evGW0@r²SCAN gives tetragonal K₂In₃ (I4/mmm, no. 139) a calculated band gap of 0.68 eV.